Relaxed structures from a DFT study of these cases:
- H2 adsorbed on hydroxylated monoclinic ZrO2(-111), with 4.5 bridging OH per nm², carrying the product of Mo(C6H6)2 → Mo(C6H6)* + C6H6
- the reaction Mo(C6H6)* + H2 → MoH(C6H6·H)* on hydroxylated monoclinic ZrO2(-111), with 4.5 bridging OH per nm², carrying the product of Mo(C6H6)2 → Mo(C6H6)* + C6H6
- the reaction Mo(C6H6)* + H2 → Mo(H2)* + C6H6 (with the co-reactant's H-H bond parted) on hydroxylated monoclinic ZrO2(-111), with 4.5 bridging OH per nm², carrying the product of Mo(C6H6)2 → Mo(C6H6)* + C6H6

They can include metastable forms and reference structures, such as a clean host or a free molecule. Learned potentials proposed many of the starting structures, and made any amorphous part.

A slab (C6H18MoO78Zr36), relaxed in r2SCAN+rVV10 with the first 45 atoms held:
139
Lattice="11.9703 0 0 -4.9808 11.1149 0 0 0 30" pbc="T T F"
H 0.136 2.003 6.001
H 6.455 5.707 6.001
H 0.808 9.414 6
H 7.439 2.711 6.131
H 1.79 6.416 6.131
H -3.862 10.115 6.135
O -0.314 2.757 6.399
O 6.005 6.461 6.4
O 0.357 10.167 6.4
O 7.946 3.331 6.665
O 2.297 7.037 6.664
O -3.355 10.739 6.665
O 10.665 0.424 7.316
O 5.014 4.129 7.315
O -0.636 7.834 7.316
O 4.149 0.677 7.63
O 8.146 0.699 7.563
Zr 9.684 2.355 7.648
O -1.501 4.382 7.631
O 2.496 4.404 7.561
Zr 4.033 6.059 7.648
O -3.155 8.109 7.562
O 4.819 8.087 7.63
Zr -1.617 9.764 7.648
Zr 3.741 2.632 8.046
Zr -1.91 6.337 8.046
Zr 4.411 10.042 8.046
Zr 6.226 0.108 8.101
Zr 0.575 3.813 8.1
Zr 6.894 7.518 8.101
O 1.751 2.014 8.175
O 8.07 5.719 8.178
O 2.42 9.424 8.178
Zr 0.501 0.4 8.405
Zr 6.821 4.106 8.405
Zr 1.17 7.811 8.405
O 5.89 2.14 8.743
O 0.24 5.845 8.743
O 6.559 9.55 8.743
O -0.659 2.231 9.026
O 5.661 5.936 9.027
O 0.01 9.641 9.027
O 8.57 3.07 9.241
O 2.919 6.775 9.241
O -2.731 10.48 9.241
O 3.798 3.018 9.989
O -1.849 6.708 9.99
O 4.46 10.415 9.987
O 6.678 0.189 10.329
O 1.042 3.905 10.324
O 7.349 7.604 10.313
O 0.239 0.313 10.543
O 6.56 4.025 10.544
O 0.921 7.72 10.548
Zr -0.09 5.729 10.838
Zr 6.23 9.445 10.841
Zr 5.54 2.048 10.883
O 4.243 0.46 11.027
O -1.403 4.174 11.014
O 4.915 7.877 11.037
Zr -0.28 2.344 11.164
Zr 6.049 6.039 11.168
Zr 0.389 9.746 11.165
Zr 8.616 3.555 11.255
Zr 2.98 7.266 11.268
Zr -2.683 10.958 11.257
O 9.738 1.726 11.41
O 4.091 5.448 11.44
O -1.561 9.13 11.399
Zr 8.416 0.166 11.58
Zr 2.818 3.839 11.602
Zr -2.874 7.567 11.582
O 1.776 1.868 11.881
O 8.114 5.58 11.866
O 2.446 9.273 11.905
O 7.3 2.007 12.105
O 1.655 5.695 12.134
O -4.008 9.394 12.103
O -1.074 6.618 12.446
O 5.207 10.305 12.436
O 4.533 2.898 12.471
O -0.245 2.818 13.181
O 6.12 6.523 13.185
O 0.433 10.197 13.202
O 8.984 3.667 13.391
O -2.331 11.022 13.378
O 3.31 7.377 13.481
O 8.079 0.075 13.675
O 2.449 3.735 13.707
O -3.2 7.454 13.679
Zr 1.508 1.765 14.007
Zr 7.846 5.467 14.015
Zr 2.178 9.198 14.054
O 6.546 3.888 14.236
Zr 2.055 5.731 14.248
O 0.263 0.185 14.28
Zr 7.721 2.104 14.321
Zr -3.516 9.49 14.314
Zr -1.058 6.953 14.393
Zr 5.251 10.733 14.364
O 0.976 7.551 14.464
Zr 4.562 3.257 14.56
Zr 5.075 7.409 14.745
O 9.818 1.543 14.818
Zr -1.365 3.54 14.781
O 0.15 5.158 14.782
O -1.46 8.913 14.791
O 6.505 8.944 14.834
Zr -0.692 10.925 14.783
O 5.83 1.482 14.872
O 4.104 5.356 14.895
O 3.303 1.671 15.052
O -2.331 5.473 15.127
O 3.982 9.253 15.104
O 0.408 2.613 15.742
O 6.752 6.272 15.707
O 1.05 10.013 15.776
O 8.588 3.161 16.023
O -2.661 10.509 16.035
H 0.951 3.316 16.131
H 1.549 10.661 16.284
H 1.859 0.143 16.432
H 8.116 3.906 16.412
H 7.182 6.671 16.468
O 4.098 7.055 16.612
Mo 4.075 4.971 16.939
H 4.89 1.97 17.119
H 2.426 2.386 17.197
H 3.89 7.736 17.254
C 4.494 2.84 17.627
C 3.096 3.071 17.691
H 6.45 3.623 18.144
C 5.38 3.756 18.253
C 2.583 4.188 18.413
H 1.517 4.371 18.447
C 4.869 4.841 19.022
C 3.474 5.045 19.104
H 5.549 5.55 19.475
H 3.088 5.921 19.611

A slab (C6H20MoO78Zr36), relaxed in r2SCAN+rVV10 with the first 45 atoms held:
141
Lattice="11.9703 0 0 -4.9808 11.1149 0 0 0 30" pbc="T T F"
H 0.136 2.003 6.001
H 6.455 5.707 6.001
H 0.808 9.414 6
H 7.439 2.711 6.131
H 1.79 6.416 6.131
H -3.862 10.115 6.135
O -0.314 2.757 6.399
O 6.005 6.461 6.4
O 0.357 10.167 6.4
O 7.946 3.331 6.665
O 2.297 7.037 6.664
O -3.355 10.739 6.665
O 10.665 0.424 7.316
O 5.014 4.129 7.315
O -0.636 7.834 7.316
O 4.149 0.677 7.63
O 8.146 0.699 7.563
Zr 9.684 2.355 7.648
O -1.501 4.382 7.631
O 2.496 4.404 7.561
Zr 4.033 6.059 7.648
O -3.155 8.109 7.562
O 4.819 8.087 7.63
Zr -1.617 9.764 7.648
Zr 3.741 2.632 8.046
Zr -1.91 6.337 8.046
Zr 4.411 10.042 8.046
Zr 6.226 0.108 8.101
Zr 0.575 3.813 8.1
Zr 6.894 7.518 8.101
O 1.751 2.014 8.175
O 8.07 5.719 8.178
O 2.42 9.424 8.178
Zr 0.501 0.4 8.405
Zr 6.821 4.106 8.405
Zr 1.17 7.811 8.405
O 5.89 2.14 8.743
O 0.24 5.845 8.743
O 6.559 9.55 8.743
O -0.659 2.231 9.026
O 5.661 5.936 9.027
O 0.01 9.641 9.027
O 8.57 3.07 9.241
O 2.919 6.775 9.241
O -2.731 10.48 9.241
O 3.798 3.017 9.989
O -1.849 6.708 9.99
O 4.46 10.415 9.988
O 6.679 0.189 10.329
O 1.042 3.905 10.324
O 7.349 7.604 10.312
O 0.238 0.313 10.543
O 6.56 4.025 10.544
O 0.921 7.72 10.548
Zr -0.09 5.729 10.838
Zr 6.23 9.445 10.842
Zr 5.54 2.047 10.883
O 4.243 0.46 11.027
O -1.403 4.173 11.013
O 4.914 7.878 11.037
Zr -0.279 2.344 11.163
Zr 6.048 6.039 11.168
Zr 0.389 9.746 11.165
Zr 8.617 3.556 11.255
Zr 2.98 7.266 11.268
Zr -2.683 10.958 11.257
O 9.738 1.726 11.41
O 4.09 5.448 11.44
O -1.562 9.13 11.399
Zr 8.416 0.165 11.581
Zr 2.818 3.839 11.602
Zr -2.874 7.567 11.582
O 1.777 1.867 11.881
O 8.114 5.58 11.865
O 2.446 9.273 11.905
O 7.3 2.006 12.105
O 1.655 5.694 12.133
O -4.008 9.393 12.103
O -1.074 6.618 12.447
O 5.207 10.305 12.438
O 4.534 2.898 12.47
O -0.243 2.821 13.179
O 6.119 6.523 13.185
O 0.433 10.197 13.201
O 8.983 3.668 13.391
O -2.332 11.022 13.378
O 3.308 7.375 13.481
O 8.079 0.075 13.676
O 2.45 3.735 13.707
O -3.2 7.454 13.678
Zr 1.508 1.765 14.007
Zr 7.845 5.468 14.015
Zr 2.177 9.198 14.055
O 6.546 3.888 14.237
Zr 2.055 5.731 14.247
O 0.261 0.185 14.28
Zr 7.72 2.103 14.319
Zr -3.518 9.49 14.314
Zr -1.058 6.953 14.394
Zr 5.25 10.733 14.366
O 0.976 7.551 14.466
Zr 4.562 3.256 14.561
Zr 5.074 7.408 14.746
O 9.82 1.547 14.81
Zr -1.363 3.541 14.778
O 0.15 5.158 14.782
O -1.461 8.912 14.792
O 6.504 8.944 14.834
Zr -0.692 10.924 14.783
O 5.83 1.482 14.868
O 4.103 5.355 14.896
O 3.303 1.67 15.053
O -2.332 5.471 15.127
O 3.981 9.249 15.102
O 0.408 2.612 15.742
O 6.753 6.273 15.707
O 1.05 10.017 15.774
O 8.587 3.154 16.028
O -2.661 10.509 16.035
H 0.951 3.315 16.132
H 1.552 10.674 16.268
H 1.86 0.143 16.432
H 8.112 3.899 16.416
H 7.183 6.673 16.467
O 4.1 7.052 16.614
Mo 4.074 4.967 16.941
H 4.888 1.967 17.115
H 2.423 2.386 17.204
H 8.411 0.821 17.27
H 3.893 7.732 17.258
H 8.322 0.099 17.438
C 4.494 2.837 17.625
C 3.097 3.069 17.698
H 6.454 3.612 18.138
C 5.385 3.75 18.249
C 2.59 4.185 18.424
H 1.524 4.369 18.463
C 4.88 4.835 19.02
C 3.485 5.042 19.11
H 5.563 5.545 19.469
H 3.105 5.92 19.617

A slab (C6H20MoO78Zr36), relaxed in r2SCAN+rVV10 with the first 45 atoms held:
141
Lattice="11.9703 0 0 -4.9808 11.1149 0 0 0 30" pbc="T T F"
H 0.136 2.003 6.001
H 6.455 5.707 6.001
H 0.808 9.414 6
H 7.439 2.711 6.131
H 1.79 6.416 6.131
H -3.862 10.115 6.135
O -0.314 2.757 6.399
O 6.005 6.461 6.4
O 0.357 10.167 6.4
O 7.946 3.331 6.665
O 2.297 7.037 6.664
O -3.355 10.739 6.665
O 10.665 0.424 7.316
O 5.014 4.129 7.315
O -0.636 7.834 7.316
O 4.149 0.677 7.63
O 8.146 0.699 7.563
Zr 9.684 2.355 7.648
O -1.501 4.382 7.631
O 2.496 4.404 7.561
Zr 4.033 6.059 7.648
O -3.155 8.109 7.562
O 4.819 8.087 7.63
Zr -1.617 9.764 7.648
Zr 3.741 2.632 8.046
Zr -1.91 6.337 8.046
Zr 4.411 10.042 8.046
Zr 6.226 0.108 8.101
Zr 0.575 3.813 8.1
Zr 6.894 7.518 8.101
O 1.751 2.014 8.175
O 8.07 5.719 8.178
O 2.42 9.424 8.178
Zr 0.501 0.4 8.405
Zr 6.821 4.106 8.405
Zr 1.17 7.811 8.405
O 5.89 2.14 8.743
O 0.24 5.845 8.743
O 6.559 9.55 8.743
O -0.659 2.231 9.026
O 5.661 5.936 9.027
O 0.01 9.641 9.027
O 8.57 3.07 9.241
O 2.919 6.775 9.241
O -2.731 10.48 9.241
O 3.798 3.017 9.989
O -1.849 6.708 9.99
O 4.461 10.415 9.987
O 6.678 0.189 10.328
O 1.042 3.905 10.325
O 7.349 7.604 10.312
O 0.239 0.313 10.543
O 6.56 4.025 10.544
O 0.921 7.72 10.548
Zr -0.09 5.729 10.839
Zr 6.23 9.445 10.841
Zr 5.54 2.047 10.883
O 4.243 0.459 11.027
O -1.403 4.173 11.013
O 4.914 7.878 11.036
Zr -0.28 2.344 11.164
Zr 6.049 6.039 11.167
Zr 0.389 9.746 11.165
Zr 8.616 3.555 11.255
Zr 2.98 7.265 11.268
Zr -2.683 10.958 11.257
O 9.738 1.726 11.41
O 4.09 5.448 11.439
O -1.561 9.13 11.399
Zr 8.416 0.166 11.58
Zr 2.818 3.839 11.602
Zr -2.874 7.567 11.582
O 1.776 1.867 11.881
O 8.114 5.58 11.866
O 2.446 9.273 11.905
O 7.3 2.006 12.105
O 1.655 5.695 12.134
O -4.008 9.394 12.103
O -1.074 6.618 12.447
O 5.207 10.305 12.436
O 4.533 2.897 12.471
O -0.245 2.818 13.181
O 6.12 6.524 13.183
O 0.433 10.197 13.202
O 8.984 3.667 13.391
O -2.331 11.022 13.378
O 3.31 7.377 13.481
O 8.079 0.075 13.674
O 2.449 3.735 13.708
O -3.2 7.454 13.679
Zr 1.507 1.765 14.007
Zr 7.845 5.467 14.015
Zr 2.179 9.198 14.054
O 6.546 3.888 14.234
Zr 2.056 5.731 14.249
O 0.262 0.185 14.28
Zr 7.721 2.104 14.321
Zr -3.517 9.489 14.314
Zr -1.057 6.953 14.394
Zr 5.251 10.732 14.364
O 0.977 7.551 14.464
Zr 4.562 3.256 14.559
Zr 5.074 7.409 14.744
O 9.817 1.543 14.817
Zr -1.366 3.54 14.781
O 0.151 5.158 14.783
O -1.461 8.913 14.792
O 6.505 8.943 14.83
Zr -0.691 10.925 14.783
O 5.831 1.481 14.871
O 4.105 5.352 14.895
O 3.303 1.67 15.053
O -2.331 5.473 15.126
O 3.982 9.253 15.104
O 0.408 2.612 15.742
O 6.748 6.27 15.707
O 1.05 10.013 15.776
O 8.588 3.161 16.022
O -2.663 10.508 16.037
H 0.949 3.316 16.132
H 1.55 10.663 16.282
H 1.857 0.143 16.431
H 8.118 3.907 16.412
H 7.18 6.688 16.457
O 4.081 7.055 16.605
Mo 4.079 4.972 16.941
H 4.896 1.973 17.117
H 2.432 2.391 17.193
H 3.857 7.742 17.235
C 4.5 2.842 17.627
C 3.102 3.074 17.692
H 6.456 3.622 18.147
H 6.332 7.782 18.204
H 6.871 8.295 18.245
C 5.387 3.756 18.255
C 2.59 4.189 18.417
H 1.524 4.371 18.452
C 4.876 4.84 19.024
C 3.481 5.046 19.108
H 5.558 5.546 19.481
H 3.097 5.924 19.612

A slab (C6H20MoO78Zr36), relaxed in r2SCAN+rVV10 with the first 45 atoms held:
141
Lattice="11.9703 0 0 -4.9808 11.1149 0 0 0 30" pbc="T T F"
H 0.136 2.003 6.001
H 6.455 5.707 6.001
H 0.808 9.414 6
H 7.439 2.71 6.131
H 1.79 6.416 6.131
H -3.862 10.115 6.135
O -0.314 2.757 6.399
O 6.005 6.461 6.4
O 0.357 10.167 6.4
O 7.946 3.331 6.665
O 2.297 7.037 6.664
O -3.355 10.739 6.665
O 10.665 0.424 7.316
O 5.014 4.129 7.315
O -0.636 7.834 7.316
O 4.15 0.677 7.63
O 8.146 0.699 7.563
Zr 9.684 2.355 7.648
O -1.501 4.382 7.631
O 2.496 4.404 7.561
Zr 4.033 6.059 7.648
O -3.154 8.109 7.562
O 4.819 8.087 7.63
Zr -1.617 9.764 7.648
Zr 3.741 2.632 8.046
Zr -1.91 6.337 8.046
Zr 4.411 10.042 8.046
Zr 6.226 0.108 8.101
Zr 0.575 3.813 8.1
Zr 6.894 7.518 8.101
O 1.75 2.014 8.175
O 8.07 5.719 8.178
O 2.42 9.424 8.178
Zr 0.501 0.4 8.405
Zr 6.821 4.106 8.405
Zr 1.17 7.811 8.405
O 5.89 2.14 8.743
O 0.24 5.845 8.743
O 6.559 9.55 8.743
O -0.659 2.231 9.026
O 5.661 5.936 9.027
O 0.01 9.641 9.027
O 8.57 3.07 9.241
O 2.919 6.775 9.241
O -2.731 10.48 9.241
O 3.802 3.017 9.991
O -1.851 6.717 9.983
O 4.459 10.409 9.991
O 6.682 0.189 10.329
O 1.037 3.896 10.314
O 7.347 7.606 10.313
O 0.239 0.314 10.543
O 6.559 4.02 10.546
O 0.919 7.727 10.543
Zr -0.089 5.732 10.837
Zr 6.228 9.443 10.843
Zr 5.548 2.041 10.873
O 4.246 0.464 11.021
O -1.401 4.17 11.019
O 4.917 7.873 11.054
Zr -0.281 2.34 11.164
Zr 6.05 6.039 11.17
Zr 0.39 9.744 11.167
Zr 8.619 3.553 11.254
Zr 2.974 7.255 11.276
Zr -2.682 10.965 11.254
O 9.735 1.722 11.406
O 4.096 5.439 11.442
O -1.561 9.139 11.404
Zr 8.419 0.16 11.587
Zr 2.796 3.854 11.587
Zr -2.874 7.572 11.574
O 1.779 1.874 11.879
O 8.119 5.577 11.859
O 2.45 9.264 11.911
O 7.299 2.001 12.113
O 1.65 5.699 12.093
O -4.004 9.403 12.103
O -1.091 6.623 12.428
O 5.212 10.308 12.441
O 4.537 2.891 12.476
O -0.244 2.796 13.185
O 6.127 6.498 13.192
O 0.437 10.213 13.198
O 8.985 3.66 13.393
O -2.325 11.046 13.382
O 3.311 7.352 13.511
O 8.085 0.06 13.684
O 2.457 3.755 13.684
O -3.197 7.457 13.671
Zr 1.509 1.773 14.009
Zr 7.859 5.469 14.012
Zr 2.176 9.186 14.053
O 0.266 0.19 14.295
Zr 7.735 2.092 14.324
O 6.558 3.88 14.273
Zr 2.039 5.736 14.3
Zr -3.51 9.5 14.311
Zr -1.074 6.959 14.374
O 0.944 7.563 14.401
Zr 5.251 10.712 14.374
Zr 4.569 3.279 14.488
O 0.111 5.149 14.697
O 9.824 1.528 14.815
Zr -1.362 3.541 14.78
Zr 5.101 7.385 14.773
O -1.466 8.927 14.784
O 6.508 8.942 14.809
Zr -0.683 10.944 14.779
O 5.831 1.479 14.862
O 4.141 5.319 14.918
O 3.314 1.714 15.068
O -2.336 5.473 15.134
O 3.973 9.219 15.128
O 6.803 6.281 15.687
O 0.43 2.632 15.751
O 1.047 10.005 15.775
O 8.613 3.147 16.03
O -2.654 10.532 16.034
H 0.976 3.326 16.152
H 2.166 5.891 16.336
H 1.555 10.645 16.285
H 1.851 0.162 16.42
H 8.157 3.907 16.408
H 7.167 6.65 16.495
O 4.435 7.114 16.78
H 5.303 2.496 16.978
Mo 3.701 5.091 16.967
H 3.811 7.805 17.021
H 2.788 2.209 17.224
C 4.705 3.27 17.459
C 3.288 2.848 17.944
H 6.402 4.435 18.214
C 2.459 4.08 18.326
C 5.338 4.235 18.297
H 1.381 3.982 18.368
H 3.463 2.281 18.87
C 4.542 5.097 19.092
C 3.134 5.029 19.154
H 5.03 5.942 19.564
H 2.592 5.808 19.677

A slab (C6H20MoO78Zr36), relaxed in r2SCAN+rVV10 with the first 45 atoms held:
141
Lattice="11.9703 0 0 -4.9808 11.1149 0 0 0 30" pbc="T T F"
H 0.136 2.003 6.001
H 6.455 5.707 6.001
H 0.808 9.414 6
H 7.439 2.711 6.131
H 1.79 6.416 6.131
H -3.862 10.115 6.135
O -0.314 2.757 6.399
O 6.005 6.461 6.4
O 0.357 10.167 6.4
O 7.946 3.331 6.665
O 2.297 7.037 6.664
O -3.355 10.739 6.665
O 10.665 0.424 7.316
O 5.014 4.129 7.315
O -0.636 7.834 7.316
O 4.149 0.677 7.63
O 8.146 0.699 7.563
Zr 9.684 2.355 7.648
O -1.501 4.382 7.631
O 2.496 4.404 7.561
Zr 4.033 6.059 7.648
O -3.155 8.109 7.562
O 4.819 8.087 7.63
Zr -1.617 9.764 7.648
Zr 3.741 2.632 8.046
Zr -1.91 6.337 8.046
Zr 4.411 10.042 8.046
Zr 6.226 0.108 8.101
Zr 0.575 3.813 8.1
Zr 6.894 7.518 8.101
O 1.751 2.014 8.175
O 8.07 5.719 8.178
O 2.42 9.424 8.178
Zr 0.501 0.4 8.405
Zr 6.821 4.106 8.405
Zr 1.17 7.811 8.405
O 5.89 2.14 8.743
O 0.24 5.845 8.743
O 6.559 9.55 8.743
O -0.659 2.231 9.026
O 5.661 5.936 9.027
O 0.01 9.641 9.027
O 8.57 3.07 9.241
O 2.919 6.775 9.241
O -2.731 10.48 9.241
O 3.798 3.018 9.989
O -1.849 6.709 9.99
O 4.461 10.415 9.988
O 6.678 0.189 10.328
O 1.042 3.905 10.324
O 7.35 7.604 10.312
O 0.239 0.313 10.543
O 6.56 4.025 10.544
O 0.921 7.719 10.548
Zr -0.09 5.729 10.839
Zr 6.23 9.445 10.841
Zr 5.54 2.048 10.883
O 4.243 0.459 11.026
O -1.403 4.174 11.014
O 4.914 7.878 11.036
Zr -0.28 2.344 11.164
Zr 6.049 6.039 11.167
Zr 0.389 9.746 11.164
Zr 8.616 3.555 11.256
Zr 2.98 7.265 11.268
Zr -2.683 10.958 11.256
O 9.738 1.726 11.409
O 4.09 5.448 11.44
O -1.561 9.13 11.4
Zr 8.416 0.166 11.581
Zr 2.818 3.84 11.602
Zr -2.874 7.566 11.582
O 1.776 1.868 11.881
O 8.114 5.58 11.866
O 2.447 9.273 11.905
O 7.299 2.006 12.105
O 1.655 5.694 12.134
O -4.008 9.393 12.103
O -1.074 6.618 12.448
O 5.208 10.305 12.437
O 4.533 2.897 12.471
O -0.246 2.817 13.181
O 6.119 6.525 13.182
O 0.436 10.201 13.2
O 8.983 3.665 13.391
O -2.333 11.024 13.378
O 3.309 7.377 13.481
O 8.079 0.075 13.675
O 2.448 3.735 13.707
O -3.201 7.454 13.681
Zr 1.507 1.766 14.007
Zr 7.843 5.467 14.015
Zr 2.18 9.198 14.053
O 6.545 3.889 14.24
O 0.263 0.184 14.282
Zr 7.722 2.104 14.322
Zr 2.055 5.731 14.251
Zr -3.516 9.489 14.311
Zr -1.059 6.954 14.394
Zr 5.252 10.732 14.365
O 0.976 7.552 14.464
Zr 4.561 3.255 14.561
Zr 5.075 7.407 14.745
O 9.817 1.542 14.819
Zr -1.366 3.54 14.781
O 0.149 5.159 14.783
O -1.458 8.917 14.782
O 6.507 8.942 14.837
Zr -0.69 10.926 14.78
O 5.83 1.482 14.871
O 4.109 5.353 14.891
O 3.302 1.669 15.054
O -2.332 5.47 15.124
O 3.983 9.252 15.103
O 0.407 2.614 15.742
O 6.75 6.272 15.712
O 1.05 10.013 15.776
O 8.588 3.16 16.023
O -2.662 10.502 16.04
H 0.951 3.317 16.13
H 1.549 10.662 16.282
H 1.856 0.135 16.436
H 8.116 3.906 16.411
H 7.21 6.734 16.419
O 4.073 7.052 16.601
Mo 4.066 4.97 16.936
H 4.886 1.971 17.122
H 2.421 2.383 17.198
H 3.864 7.732 17.243
H -2.89 8.134 17.303
H -2.903 7.396 17.42
C 4.488 2.841 17.628
C 3.09 3.071 17.692
H 6.443 3.629 18.144
C 5.372 3.76 18.253
C 2.575 4.188 18.411
H 1.508 4.369 18.445
C 4.859 4.845 19.019
C 3.464 5.049 19.101
H 5.538 5.557 19.47
H 3.077 5.925 19.606

A slab (C6H18MoO78Zr36), relaxed in r2SCAN+rVV10 with the first 45 atoms held:
139
Lattice="11.9703 0 0 -4.9808 11.1149 0 0 0 30" pbc="T T F"
H 0.136 2.003 6.001
H 6.455 5.707 6.001
H 0.808 9.414 6
H 7.439 2.711 6.131
H 1.79 6.416 6.131
H -3.862 10.115 6.135
O -0.314 2.757 6.399
O 6.005 6.461 6.4
O 0.357 10.167 6.4
O 7.946 3.331 6.665
O 2.297 7.037 6.664
O -3.355 10.739 6.665
O 10.665 0.424 7.316
O 5.014 4.129 7.315
O -0.636 7.834 7.316
O 4.149 0.677 7.63
O 8.146 0.699 7.563
Zr 9.684 2.355 7.648
O -1.501 4.382 7.631
O 2.496 4.404 7.561
Zr 4.033 6.059 7.648
O -3.155 8.109 7.562
O 4.819 8.087 7.63
Zr -1.617 9.764 7.648
Zr 3.741 2.632 8.046
Zr -1.91 6.337 8.046
Zr 4.411 10.042 8.046
Zr 6.226 0.108 8.101
Zr 0.575 3.813 8.1
Zr 6.894 7.518 8.101
O 1.751 2.014 8.175
O 8.07 5.719 8.178
O 2.42 9.424 8.178
Zr 0.501 0.4 8.405
Zr 6.821 4.106 8.405
Zr 1.17 7.811 8.405
O 5.89 2.14 8.743
O 0.24 5.845 8.743
O 6.559 9.55 8.743
O -0.659 2.231 9.026
O 5.661 5.936 9.027
O 0.01 9.641 9.027
O 8.57 3.07 9.241
O 2.919 6.775 9.241
O -2.731 10.48 9.241
O 3.798 3.018 9.988
O -1.849 6.708 9.99
O 4.461 10.415 9.987
O 6.678 0.189 10.328
O 1.042 3.905 10.324
O 7.349 7.604 10.313
O 0.239 0.313 10.543
O 6.56 4.025 10.544
O 0.921 7.72 10.548
Zr -0.09 5.729 10.838
Zr 6.23 9.445 10.841
Zr 5.54 2.047 10.883
O 4.243 0.459 11.027
O -1.403 4.173 11.013
O 4.915 7.877 11.037
Zr -0.28 2.344 11.164
Zr 6.049 6.039 11.169
Zr 0.389 9.746 11.165
Zr 8.616 3.555 11.255
Zr 2.98 7.266 11.268
Zr -2.683 10.958 11.257
O 9.738 1.726 11.409
O 4.09 5.448 11.441
O -1.562 9.13 11.399
Zr 8.416 0.166 11.581
Zr 2.818 3.839 11.602
Zr -2.874 7.567 11.582
O 1.776 1.867 11.881
O 8.114 5.58 11.866
O 2.446 9.273 11.905
O 7.3 2.006 12.105
O 1.655 5.695 12.133
O -4.008 9.394 12.103
O -1.074 6.618 12.446
O 5.207 10.305 12.437
O 4.533 2.898 12.47
O -0.245 2.818 13.181
O 6.12 6.523 13.186
O 0.433 10.197 13.202
O 8.984 3.666 13.39
O -2.331 11.022 13.378
O 3.31 7.377 13.481
O 8.079 0.075 13.675
O 2.45 3.735 13.707
O -3.2 7.454 13.678
Zr 1.508 1.765 14.007
Zr 7.846 5.467 14.015
Zr 2.178 9.198 14.054
O 6.545 3.888 14.233
Zr 2.054 5.731 14.246
O 0.262 0.185 14.28
Zr 7.72 2.104 14.321
Zr -3.517 9.489 14.314
Zr -1.058 6.953 14.393
Zr 5.251 10.732 14.364
O 0.976 7.551 14.463
Zr 4.562 3.257 14.56
Zr 5.074 7.409 14.747
O 9.818 1.543 14.818
Zr -1.365 3.54 14.781
O 0.15 5.158 14.782
O -1.461 8.913 14.791
O 6.504 8.944 14.834
Zr -0.692 10.926 14.783
O 5.829 1.482 14.87
O 4.101 5.356 14.898
O 3.302 1.671 15.053
O -2.331 5.472 15.126
O 3.981 9.252 15.105
O 0.408 2.613 15.742
O 6.754 6.272 15.706
O 1.049 10.013 15.776
O 8.586 3.161 16.022
O -2.66 10.51 16.035
H 0.952 3.315 16.132
H 1.548 10.658 16.287
H 1.861 0.144 16.432
H 8.113 3.905 16.411
H 7.179 6.66 16.475
O 4.105 7.052 16.617
Mo 4.08 4.966 16.943
H 4.877 1.962 17.112
H 2.416 2.395 17.218
H 3.902 7.731 17.263
C 4.493 2.834 17.626
C 3.098 3.074 17.708
H 6.461 3.598 18.122
C 5.394 3.742 18.241
C 2.603 4.193 18.436
H 1.538 4.384 18.483
C 4.901 4.833 19.013
C 3.507 5.046 19.115
H 5.591 5.541 19.451
H 3.135 5.93 19.619
